Relaxed structures from a DFT study of these cases:
- an O vacancy with added F near the interface of monoclinic HfO2(001) on amorphous SiO2
- an O vacancy near the interface of monoclinic HfO2(001) on amorphous SiO2

They can include metastable forms and reference structures, such as a clean host or a free molecule. Learned potentials proposed many of the starting structures, and made any amorphous part.

A periodic cell (FHf50O177Si39, charge +2, net moment 1 μB), relaxed in r2SCAN:
267
Lattice="11.4649 0 0 0.1224 11.5557 0 0 0 26.6217" pbc="T T T"
O 0.546 4.094 0.037
O 10.514 1.843 0.061
O 2.92 8.659 0.092
O 7.945 8.864 0.124
O 3.506 11.344 0.131
O 5.997 4.173 0.16
O 1.23 6.741 0.222
O 2.781 2.29 0.512
O 0.603 9.307 0.487
O 7.437 0.304 0.6
O 9.633 5.268 0.58
Hf 5.687 11.376 0.686
O 5.559 6.825 0.803
Hf 3.592 6.781 0.919
Hf 10.01 9.015 0.956
Hf 0.762 2.244 1.212
Hf 7.719 4.545 1.175
Hf 9.135 0.796 1.357
Hf 4.582 3.166 1.451
Hf 0.148 5.596 1.58
Hf 2.407 10.094 1.562
O 8.268 2.757 1.708
O 3.548 4.911 1.746
Hf 6.849 7.987 1.68
O 1.196 0.324 1.771
O 5.829 9.706 1.853
O 10.642 7.365 2.001
O 5.418 1.44 2.357
O 10.113 10.701 2.382
O 0.905 3.772 2.539
O 7.775 6.139 2.458
O 3.295 8.336 2.564
O 10.786 1.757 2.709
O 6.248 4.047 2.732
O 8.609 8.667 2.716
O 3.846 10.944 2.812
O 1.64 6.277 2.862
O 8.13 0.595 3.241
O 3.499 2.854 3.245
O 10.356 5.139 3.253
O 1.238 9.74 3.265
O 5.911 7.594 3.489
Hf 0.202 0.013 3.644
Hf 7.117 2.315 3.643
Hf 2.579 4.646 3.729
Hf 9.511 6.978 3.713
Hf 4.832 9.345 3.762
Hf 3.957 1.04 4.049
Hf 10.843 3.362 4.144
Hf 1.767 7.945 4.136
Hf 8.659 10.328 4.074
Hf 6.31 5.693 4.159
O 1.921 0.785 4.415
O 6.645 10.06 4.435
O 8.828 3.059 4.463
O 4.31 5.405 4.457
O 11.229 7.579 4.573
O 5.862 1.343 5.01
O 10.537 10.563 5.032
O 1.29 3.647 5.104
O 8.219 5.937 5.106
O 3.647 8.267 5.165
O 11.133 1.478 5.324
O 6.583 3.807 5.34
O 2.059 6.086 5.429
O 8.947 8.4 5.368
O 4.38 10.738 5.378
O 3.582 2.056 5.904
O 1.364 8.984 5.937
O 8.27 11.32 5.9
O 10.48 4.373 5.963
O 5.953 6.607 6.031
Hf 1.572 1.75 6.287
Hf 8.47 4.058 6.333
Hf 10.845 8.635 6.348
Hf 6.286 10.974 6.3
Hf 3.924 6.372 6.373
Hf 9.894 0.422 6.702
Hf 5.309 2.785 6.683
Hf 0.75 5.074 6.795
Hf 7.716 7.336 6.759
Hf 3.099 9.669 6.766
O 2.139 11.461 7.048
O 8.944 2.233 7.117
O 4.357 4.562 7.133
O 6.721 9.124 7.086
O 11.29 6.868 7.238
O 6.182 1.081 7.63
O 10.867 10.288 7.64
O 1.641 3.367 7.71
O 8.569 5.653 7.758
O 4 7.955 7.776
O 0.083 1.3 7.941
O 7 3.634 7.975
O 9.32 8.204 8.048
O 4.8 10.518 7.993
O 2.425 5.942 8.056
O 8.777 0.061 8.507
O 4.259 2.483 8.51
O 2.009 9.315 8.538
O 11.143 4.719 8.626
O 6.649 7.018 8.653
Hf 7.895 1.868 8.898
Hf 5.686 8.758 8.891
Hf 1.071 11.13 8.881
Hf 3.3 4.253 8.982
Hf 10.214 6.521 9.082
Hf 4.667 0.698 9.237
Hf 0.151 2.906 9.374
Hf 7.096 5.189 9.432
Hf 9.357 9.834 9.37
Hf 2.478 7.567 9.478
O 2.706 0.264 9.657
O 7.308 9.552 9.8
O 9.622 2.43 9.855
O 5.086 4.916 9.87
O 0.519 7.11 9.93
O 6.55 0.811 10.244
O 11.23 10.151 10.186
O 2.019 3.205 10.299
O 8.948 5.363 10.391
O 4.436 7.868 10.44
O 0.466 1.002 10.544
O 7.309 3.278 10.522
F 5.058 10.304 10.559
O 2.846 5.641 10.657
O 9.672 7.907 10.743
O 4.306 1.648 11.044
O 2.074 8.822 11.162
O 8.978 10.965 11.151
O 11.241 3.864 11.256
Hf 2.316 1.211 11.533
O 6.705 6.131 11.538
Hf 9.207 3.616 11.59
Hf 4.715 5.876 11.677
Hf 7.135 10.451 11.688
Hf 6.128 2.171 11.803
Hf 11.546 8.209 11.752
Hf 10.775 11.541 11.846
Hf 1.539 4.586 12.048
Hf 3.779 9.391 11.993
O 3.049 11.134 12.323
Hf 8.41 6.999 12.438
O 5.01 3.85 12.493
O 7.593 8.772 12.457
O 1.453 6.832 12.598
O 11.004 9.824 12.699
O 9.653 1.661 12.797
O 2.538 2.881 12.842
O 7.233 0.668 12.891
O 7.61 3.066 13.035
O 0.733 0.628 13.134
O 9.348 4.925 13.094
O 3.975 7.674 13.072
O 5.467 10.509 13.053
O 10.483 7.045 13.204
O 3.276 5.348 13.302
O 4.774 1.581 13.584
Si 3.989 3.096 13.557
Si 2.684 6.826 13.649
Si 8.268 1.716 13.663
O 0.461 4.738 13.67
Si 10.579 5.548 13.975
Si 5.044 0.036 14.239
O 1.621 9.777 14.254
O 8.084 6.902 14.397
Si 0.865 11.261 14.462
O 10.813 11.027 15.03
O 3.879 3.487 15.071
O 2.263 7.355 15.115
O 3.95 10.982 15.066
O 8.216 1.687 15.279
O 6.155 0.252 15.374
O 8.964 9.132 15.518
O 10.394 5.359 15.568
Si 1.604 8.776 15.561
O 1.563 0.389 15.696
Si 8.25 7.681 15.792
O 11.517 8.654 15.961
Si 10.348 9.795 15.999
Si 6.898 1.39 16.242
Si 2.936 11.101 16.313
O 6.003 2.74 16.42
O 6.789 7.872 16.424
Si 4.608 3.581 16.503
O 2.457 9.582 16.689
O 4.788 5.16 16.77
O 9.088 6.947 16.997
Si 10.284 5.866 17.107
O 3.54 2.972 17.536
O 10.222 10.368 17.484
O 3.457 0.323 17.556
O 0.221 6.543 17.553
O 7.21 0.791 17.705
O 4.595 7.715 17.663
Si 6.096 8.345 17.789
Si 4.25 6.149 17.945
O 6.302 9.936 17.855
O 2.677 5.973 18.169
O 10.021 4.73 18.272
Si 3.09 1.682 18.381
O 1.513 1.671 18.693
Si 7.034 11.092 18.722
Si 1.249 6.365 18.786
Si 10.066 10.593 19.066
O 6.696 7.75 19.187
O 5.074 5.673 19.252
O 8.469 10.682 19.371
O 10.74 0.378 19.467
O 1.369 7.732 19.62
O 3.981 1.725 19.71
Si 10.741 4.4 19.724
O 0.687 5.196 19.749
Si 0.394 1.469 19.855
O 10.763 9.376 19.885
O 5.964 11.395 19.892
O 11.043 2.845 19.989
Si 6.21 6.482 20.061
O 7.47 5.54 20.368
Si 0.741 8.926 20.479
O 1.823 10.144 20.456
Si 4.825 0.786 20.707
O 9.853 4.87 21.001
O 1.192 1.017 21.218
O 5.515 6.873 21.487
O 5.823 1.723 21.555
Si 8.377 5.028 21.599
Si 2.202 11.249 21.592
O 3.809 11.549 21.582
O 5.23 4.235 21.945
O 0.552 8.487 22.038
O 7.76 3.601 22.131
Si 6.25 3.04 22.351
Si 5.038 5.737 22.531
O 8.327 6.142 22.811
O 3.535 5.899 23.046
O 1.718 10.614 23.034
Si 0.764 9.322 23.4
O 6.069 2.587 23.913
O 5.964 5.819 23.869
O 10.799 9.779 23.993
Si 7.365 6.558 24.056
O 10.156 0.691 24.305
O 1.627 4.907 24.346
O 7.126 8.129 24.309
O 11.369 2.957 24.381
Si 3.178 5.267 24.496
O 8.291 10.403 24.489
O 3.626 1.394 24.646
O 1.37 8.384 24.583
O 3.992 3.902 24.832
O 10.583 5.405 24.769
Si 9.821 10.762 24.789
Si 4.802 2.527 24.879
Si 0.32 4.373 25.047
Si 11.139 1.593 25.167
Si 7.287 9.412 25.292
O 8.051 5.968 25.441
O 1.157 1.016 25.658
O 3.519 6.264 25.677
O 5.952 10.201 25.713
Si 9.634 6.167 25.813
Si 2.772 1.072 25.981
O 10.109 7.67 26.021
Si 1.424 8.218 26.179
O 5.285 2.023 26.388
O 9.966 10.783 26.42

A periodic cell (FHf50O177Si39, charge +3), relaxed in r2SCAN:
267
Lattice="11.4649 0 0 0.1224 11.5557 0 0 0 26.6217" pbc="T T T"
O 0.54 4.098 0.043
O 10.506 1.838 0.09
O 2.877 8.66 0.102
O 7.941 8.844 0.113
O 3.471 11.337 0.094
O 1.167 6.76 0.18
O 6.136 4.152 0.268
O 2.788 2.298 0.518
O 9.652 5.29 0.543
O 0.575 9.329 0.481
O 7.449 0.285 0.608
Hf 5.657 11.408 0.696
O 5.412 6.985 0.792
Hf 3.488 6.795 1.026
Hf 9.989 9.014 0.977
Hf 0.785 2.243 1.209
Hf 7.754 4.502 1.215
Hf 9.153 0.792 1.39
Hf 4.702 3.191 1.392
Hf 0.124 5.58 1.577
Hf 2.405 10.116 1.554
Hf 6.814 7.985 1.664
O 1.192 0.323 1.775
O 8.291 2.687 1.768
O 3.599 4.89 1.753
O 5.855 9.731 1.885
O 10.646 7.365 2.002
O 5.47 1.442 2.357
O 7.747 6.165 2.447
O 10.133 10.691 2.396
O 0.912 3.781 2.539
O 3.292 8.368 2.577
O 10.805 1.753 2.726
O 8.605 8.67 2.717
O 6.293 4.025 2.799
O 1.709 6.294 2.786
O 3.861 10.97 2.784
O 3.55 2.857 3.238
O 10.338 5.127 3.231
O 8.142 0.565 3.267
O 1.243 9.743 3.271
O 5.895 7.592 3.491
Hf 0.211 0.011 3.654
Hf 7.138 2.294 3.671
Hf 2.615 4.622 3.697
Hf 9.501 6.979 3.705
Hf 4.844 9.359 3.756
Hf 3.97 1.057 4.036
Hf 10.859 3.355 4.147
Hf 1.771 7.944 4.135
Hf 8.666 10.311 4.089
Hf 6.321 5.691 4.157
O 1.935 0.791 4.412
O 8.85 3.044 4.489
O 4.321 5.405 4.462
O 6.655 10.045 4.462
O 11.233 7.566 4.566
O 5.867 1.328 5.029
O 10.546 10.556 5.048
O 1.306 3.64 5.098
O 8.227 5.932 5.106
O 3.649 8.264 5.166
O 11.143 1.474 5.334
O 6.6 3.8 5.371
O 2.058 6.084 5.406
O 8.953 8.391 5.371
O 4.379 10.733 5.375
O 3.592 2.056 5.908
O 1.369 8.979 5.941
O 8.278 11.314 5.922
O 10.494 4.383 5.959
O 5.96 6.607 6.038
Hf 1.586 1.75 6.282
Hf 8.483 4.054 6.339
Hf 10.851 8.632 6.343
Hf 6.288 10.975 6.302
Hf 3.929 6.373 6.358
Hf 9.904 0.421 6.707
Hf 5.318 2.783 6.687
Hf 0.763 5.074 6.779
Hf 7.719 7.332 6.759
Hf 3.109 9.668 6.759
O 2.138 11.454 7.048
O 8.961 2.235 7.137
O 4.36 4.562 7.135
O 6.728 9.12 7.097
O 11.299 6.866 7.238
O 6.194 1.081 7.646
O 1.647 3.371 7.709
O 10.874 10.283 7.655
O 8.577 5.653 7.766
O 4.006 7.954 7.779
O 0.092 1.3 7.948
O 7.011 3.633 7.991
O 2.428 5.946 8.05
O 4.804 10.52 7.993
O 9.328 8.203 8.051
O 8.794 0.065 8.526
O 4.265 2.482 8.517
O 2.019 9.314 8.549
O 11.145 4.718 8.626
O 6.656 7.016 8.663
Hf 7.902 1.867 8.904
Hf 5.694 8.757 8.886
Hf 1.076 11.128 8.877
Hf 3.305 4.25 8.968
Hf 10.222 6.517 9.069
Hf 4.678 0.695 9.236
Hf 0.152 2.905 9.367
Hf 7.099 5.186 9.431
Hf 9.366 9.832 9.368
Hf 2.485 7.56 9.464
O 2.712 0.268 9.652
O 7.317 9.56 9.799
O 9.629 2.429 9.876
O 5.087 4.915 9.873
O 0.519 7.12 9.932
O 11.242 10.139 10.206
O 6.557 0.804 10.261
O 2.022 3.199 10.297
O 8.949 5.379 10.411
O 4.433 7.864 10.447
O 0.471 1.003 10.542
O 7.316 3.279 10.532
F 5.066 10.298 10.559
O 2.842 5.638 10.653
O 9.669 7.918 10.748
O 4.312 1.644 11.048
O 2.078 8.811 11.181
O 8.988 10.959 11.162
O 11.247 3.863 11.265
Hf 2.326 1.21 11.521
O 6.705 6.127 11.541
Hf 9.21 3.62 11.595
Hf 4.719 5.868 11.675
Hf 11.545 8.231 11.739
Hf 7.136 10.468 11.677
Hf 10.651 0.018 11.842
Hf 6.134 2.176 11.81
Hf 1.557 4.575 12.02
Hf 3.803 9.372 11.996
O 3.057 11.118 12.309
Hf 8.42 6.994 12.392
O 7.581 8.763 12.433
O 5.008 3.847 12.5
O 1.455 6.854 12.592
O 10.996 9.847 12.708
O 9.661 1.666 12.812
O 2.537 2.877 12.835
O 7.239 0.673 12.896
O 7.621 3.073 13.043
O 0.749 0.622 13.125
O 9.357 4.944 13.1
O 3.98 7.668 13.089
O 5.468 10.507 13.053
O 10.488 7.072 13.198
O 3.267 5.346 13.293
O 4.77 1.574 13.585
Si 3.986 3.087 13.56
Si 8.271 1.72 13.675
O 0.485 4.793 13.656
Si 2.687 6.821 13.658
Si 10.587 5.581 13.971
Si 5.042 0.032 14.245
O 1.612 9.768 14.244
O 8.076 6.927 14.371
Si 0.868 11.258 14.455
O 10.806 11.028 15.009
O 3.866 3.48 15.071
O 2.245 7.346 15.117
O 3.941 10.975 15.06
O 8.213 1.683 15.289
O 6.153 0.245 15.376
O 8.949 9.141 15.513
O 10.412 5.383 15.559
Si 1.593 8.771 15.56
O 1.555 0.381 15.693
Si 8.231 7.691 15.783
O 11.502 8.659 15.949
Si 10.337 9.802 15.989
Si 6.891 1.387 16.249
Si 2.932 11.098 16.314
O 5.996 2.738 16.412
O 6.77 7.882 16.408
Si 4.602 3.58 16.501
O 2.446 9.579 16.683
O 4.779 5.161 16.756
O 9.061 6.939 16.975
Si 10.273 5.875 17.102
O 3.457 0.323 17.549
O 3.537 2.973 17.536
O 10.207 10.391 17.465
O 0.185 6.584 17.566
O 4.574 7.711 17.641
O 7.197 0.785 17.71
Si 6.074 8.335 17.785
Si 4.22 6.146 17.925
O 6.294 9.925 17.858
O 2.643 5.975 18.121
O 10.015 4.724 18.245
Si 3.09 1.681 18.38
O 1.51 1.668 18.681
Si 7.025 11.084 18.725
Si 1.234 6.375 18.778
Si 10.06 10.598 19.056
O 5.015 5.667 19.247
O 6.662 7.723 19.18
O 8.465 10.673 19.363
O 10.736 0.38 19.455
O 1.384 7.735 19.619
O 3.981 1.72 19.706
Si 10.728 4.4 19.704
O 0.671 5.202 19.734
Si 0.39 1.475 19.843
O 10.771 9.373 19.849
O 5.956 11.382 19.895
O 11.035 2.848 19.969
Si 6.165 6.457 20.055
O 7.419 5.499 20.34
O 1.821 10.156 20.446
Si 0.745 8.933 20.464
Si 4.824 0.784 20.708
O 9.825 4.871 20.965
O 1.185 1.027 21.207
O 5.832 1.717 21.546
O 5.478 6.843 21.487
O 3.68 -0.001 21.583
Si 8.351 5.026 21.569
Si 2.196 11.261 21.585
O 5.211 4.21 21.986
O 0.536 8.502 22.022
O 7.751 3.608 22.143
Si 6.251 3.023 22.367
Si 5.035 5.718 22.559
O 8.313 6.176 22.744
O 1.699 10.631 23.024
O 3.548 5.868 23.125
Si 0.749 9.339 23.382
O 6.075 2.537 23.919
O 5.984 5.826 23.873
Si 7.381 6.585 24.014
O 10.781 9.783 23.982
O 10.142 0.691 24.32
O 1.686 4.726 24.348
O 7.106 8.153 24.276
O 11.256 2.98 24.402
O 8.278 10.409 24.489
O 3.559 1.45 24.598
Si 3.199 5.195 24.554
O 1.36 8.408 24.565
O 10.675 5.488 24.755
Si 9.807 10.761 24.784
Si 4.824 2.47 24.902
O 4.109 3.914 24.972
Si 0.318 4.363 25.049
Si 11.106 1.606 25.186
Si 7.279 9.409 25.287
O 8.105 6.016 25.37
O 1.14 1.068 25.669
O 5.96 10.215 25.732
O 3.384 6.228 25.753
Si 9.664 6.199 25.784
Si 2.769 1.101 25.97
O 10.124 7.711 26.013
Si 1.391 8.247 26.157
O 5.234 1.856 26.378
O 9.939 10.775 26.423

A periodic cell (FHf50O177Si39, net moment 1 μB), relaxed in r2SCAN:
267
Lattice="11.4649 0 0 0.1224 11.5557 0 0 0 26.6217" pbc="T T T"
O 0.531 4.094 0.049
O 10.49 1.848 0.099
O 2.876 8.658 0.089
O 7.935 8.855 0.112
O 3.448 11.332 0.096
O 1.172 6.745 0.202
O 6.137 4.177 0.29
O 2.772 2.307 0.508
O 9.646 5.308 0.538
O 0.584 9.323 0.512
O 7.452 0.27 0.612
Hf 5.679 11.421 0.678
O 5.455 7.028 0.757
Hf 3.543 6.796 0.947
Hf 9.991 9.033 0.976
Hf 0.775 2.248 1.221
Hf 7.745 4.512 1.229
Hf 9.121 0.805 1.399
Hf 4.716 3.208 1.38
Hf 0.131 5.598 1.583
Hf 2.403 10.112 1.555
O 3.598 4.913 1.742
Hf 6.817 8.013 1.679
O 1.187 0.329 1.777
O 8.302 2.708 1.798
O 5.846 9.753 1.889
O 10.629 7.372 2
O 5.465 1.462 2.356
O 10.126 10.708 2.397
O 0.909 3.789 2.54
O 7.744 6.184 2.457
O 3.287 8.372 2.569
O 10.808 1.765 2.74
O 8.61 8.69 2.725
O 6.288 4.041 2.81
O 1.672 6.295 2.822
O 3.845 10.982 2.796
O 3.541 2.874 3.23
O 10.332 5.138 3.241
O 8.137 0.578 3.281
O 1.242 9.756 3.279
O 5.888 7.608 3.496
Hf 0.207 0.023 3.659
Hf 7.139 2.315 3.676
Hf 2.614 4.639 3.696
Hf 9.497 6.992 3.71
Hf 4.834 9.375 3.757
Hf 3.967 1.078 4.032
Hf 1.771 7.954 4.133
Hf 8.664 10.324 4.099
Hf 10.855 3.37 4.156
Hf 6.319 5.71 4.163
O 1.93 0.811 4.411
O 8.849 3.053 4.503
O 4.318 5.421 4.46
O 6.649 10.061 4.46
O 11.227 7.587 4.563
O 5.864 1.341 5.028
O 10.543 10.573 5.049
O 1.305 3.658 5.096
O 8.224 5.947 5.112
O 3.645 8.279 5.164
O 11.142 1.488 5.344
O 6.598 3.812 5.369
O 2.059 6.102 5.415
O 8.95 8.407 5.373
O 4.375 10.748 5.376
O 3.59 2.067 5.905
O 1.365 8.99 5.939
O 8.275 11.313 5.936
O 10.493 4.386 5.972
O 5.956 6.619 6.038
Hf 1.585 1.762 6.288
Hf 10.848 8.645 6.348
Hf 6.28 10.988 6.309
Hf 8.476 4.048 6.357
Hf 3.925 6.384 6.365
Hf 9.892 0.443 6.727
Hf 5.321 2.795 6.696
Hf 0.761 5.092 6.787
Hf 7.716 7.344 6.768
Hf 3.104 9.678 6.762
O 2.138 11.466 7.045
O 8.941 2.232 7.135
O 4.351 4.57 7.122
O 6.726 9.136 7.092
O 11.294 6.88 7.231
O 6.186 1.089 7.645
O 1.645 3.383 7.705
O 10.871 10.292 7.655
O 8.581 5.66 7.767
O 4.004 7.966 7.773
O 0.097 1.309 7.953
O 6.999 3.642 7.978
O 2.429 5.959 8.047
O 4.8 10.527 7.991
O 9.325 8.212 8.051
O 4.26 2.5 8.515
O 2.015 9.323 8.54
O 8.807 0.081 8.552
O 11.172 4.748 8.633
O 6.652 7.041 8.644
Hf 5.691 8.77 8.89
Hf 1.072 11.138 8.883
Hf 7.882 1.873 8.961
Hf 3.304 4.266 8.976
Hf 10.214 6.525 9.087
Hf 4.68 0.71 9.243
Hf 0.165 2.927 9.375
Hf 7.113 5.202 9.43
Hf 9.371 9.837 9.378
Hf 2.482 7.572 9.472
O 2.711 0.263 9.655
O 9.637 2.534 9.781
O 5.065 4.976 9.837
O 7.323 9.549 9.802
O 0.521 7.131 9.926
O 6.541 0.753 10.246
O 11.248 10.147 10.201
O 2.046 3.199 10.3
O 8.952 5.416 10.425
O 4.429 7.875 10.436
O 7.216 3.393 10.504
O 0.465 1.006 10.555
F 5.065 10.293 10.561
O 2.822 5.645 10.658
O 9.682 7.927 10.746
O 4.33 1.631 11.05
O 2.076 8.818 11.169
O 8.999 10.943 11.174
O 11.253 3.836 11.266
Hf 2.344 1.205 11.519
O 6.69 6.146 11.531
Hf 9.155 3.525 11.571
Hf 4.715 5.858 11.662
Hf 7.154 10.429 11.699
Hf 6.211 2.146 11.8
Hf 0.089 8.207 11.751
Hf 10.79 11.535 11.861
Hf 1.536 4.562 12.041
Hf 3.788 9.379 11.984
O 3.056 11.123 12.324
Hf 8.428 6.953 12.381
O 7.608 8.737 12.445
O 5.038 3.851 12.479
O 1.447 6.833 12.608
O 11.03 9.819 12.722
O 2.562 2.863 12.839
O 9.688 1.631 12.857
O 7.269 0.596 12.957
O 7.598 3.037 13.122
O 9.332 4.891 13.073
O 3.973 7.675 13.08
O 5.475 10.474 13.066
O 0.748 0.619 13.155
O 10.482 7.018 13.19
O 3.277 5.341 13.3
Si 4.029 3.072 13.521
O 4.811 1.561 13.579
Si 2.686 6.815 13.642
Si 8.286 1.677 13.691
O 0.466 4.719 13.675
Si 10.564 5.508 13.939
Si 5.064 0.023 14.23
O 1.631 9.767 14.27
O 8.075 6.866 14.367
Si 0.866 11.246 14.47
O 3.914 3.46 15.043
O 2.272 7.337 15.12
O 3.951 10.99 15.057
O 10.817 11.007 15.053
O 8.234 1.641 15.318
O 6.141 0.227 15.407
O 10.382 5.327 15.545
O 8.974 9.091 15.496
Si 1.618 8.758 15.563
O 1.555 0.365 15.72
Si 8.243 7.643 15.75
O 11.533 8.639 15.981
Si 10.346 9.762 15.993
Si 6.904 1.363 16.254
Si 2.944 11.083 16.305
O 6.018 2.723 16.443
O 6.787 7.848 16.403
Si 4.619 3.558 16.477
O 2.48 9.561 16.692
O 4.777 5.14 16.75
O 9.066 6.912 16.975
Si 10.264 5.835 17.073
O 3.541 2.952 17.509
O 0.189 6.524 17.544
O 10.178 10.316 17.486
O 3.462 0.299 17.559
O 7.203 0.765 17.725
O 4.593 7.688 17.651
Si 6.102 8.3 17.776
Si 4.226 6.124 17.919
O 6.325 9.888 17.87
O 2.649 5.966 18.137
O 10.008 4.694 18.24
Si 3.097 1.667 18.363
O 1.518 1.668 18.677
Si 7.031 11.063 18.731
Si 1.223 6.35 18.766
Si 10.056 10.571 19.062
O 5.022 5.63 19.237
O 6.683 7.679 19.174
O 10.746 0.358 19.426
O 8.465 10.672 19.398
O 1.349 7.712 19.611
O 3.986 1.718 19.695
Si 10.721 4.375 19.695
O 0.666 5.175 19.728
Si 0.393 1.452 19.828
O 10.761 9.367 19.892
O 5.941 11.356 19.886
O 11.032 2.822 19.965
Si 6.171 6.418 20.046
O 7.416 5.449 20.334
O 1.828 10.125 20.447
Si 0.74 8.911 20.48
Si 4.825 0.776 20.695
O 9.821 4.843 20.962
O 1.184 1 21.192
O 5.849 1.708 21.516
O 5.479 6.817 21.469
Si 8.349 5.005 21.576
Si 2.197 11.238 21.583
O 3.802 11.548 21.57
O 5.228 4.192 21.976
O 0.555 8.476 22.037
O 7.757 3.588 22.162
Si 6.252 2.999 22.374
Si 5.039 5.698 22.555
O 8.309 6.181 22.718
O 1.708 10.609 23.019
O 3.545 5.835 23.094
Si 0.74 9.329 23.399
O 6.056 2.482 23.906
O 5.999 5.825 23.853
O 10.766 9.807 23.94
Si 7.39 6.598 24.006
O 10.127 0.702 24.322
O 7.11 8.163 24.264
O 11.245 2.987 24.411
O 1.697 4.709 24.355
O 8.274 10.415 24.493
O 3.525 1.434 24.586
Si 3.213 5.191 24.553
O 1.329 8.407 24.59
O 10.691 5.5 24.758
Si 9.804 10.766 24.794
Si 4.799 2.439 24.898
O 4.124 3.896 24.926
Si 0.326 4.367 25.061
Si 11.091 1.613 25.2
O 8.128 6.023 25.339
Si 7.268 9.419 25.295
O 1.122 1.062 25.666
O 3.453 6.239 25.702
O 5.936 10.207 25.714
Si 9.679 6.22 25.786
Si 2.754 1.097 25.976
O 10.131 7.732 26.004
Si 1.377 8.229 26.191
O 5.209 1.841 26.369
O 9.973 10.772 26.413
